ThNaCsCl₆ in P-31c, #163; r²SCAN+rVV10; volume: 36.4 Å^3/atom
Li3Zn2 in R-3m; r²SCAN; volume: 14.9 Å^3/atom
ZnAc₃Ge in C2/m, #12; r²SCAN; volume: 34.1 Å^3/atom
Fe₆TiGe in P4/mmm, #123; r²SCAN; volume: 12.3 Å^3/atom